With DFT-PBEsol, we obtain for tetragonal U4Ir4GaSn in P4/m an average volume per atom of 19.6 Å³/atom.